At the HSE06 level, the C_Ge defect in cristobalite-like GeSe₂ in I4̄2d shows a d_NN(C–Se) at q = 0 of 1.97 angstrom, a C displacement from the ideal lattice site, charge state 0 of 0.03 angstrom, a d_NN(C–Se) at q = -2 of 1.98 angstrom and a C displacement from the ideal lattice site, charge state -2 of 0.04 angstrom.

According to r²SCAN+rVV10, the C_Se defect in wurtzite CdSe has a d_NN(C–Se) at q = +3 of 1.76 angstrom, a C displacement from the ideal lattice site, charge state +3 of 0.44 angstrom, a d_NN(C–Cd) at q = 0 of 2.25 angstrom, a C displacement from the ideal lattice site, charge state 0 of 0.05 angstrom, a d_NN(C–Cd) at q = -1 of 2.19 angstrom and a C displacement from the ideal lattice site, charge state -1 of 0.05 angstrom.